First-principles data

Measurements on bulk HfO2 (phase not stated) find a band gap of 6.07 eV. PW91 gives the (100) surface of ferroelectric orthorhombic HfO$_2$ (7.9 Å film) a computed E$_{gap}$ of 4.0 eV.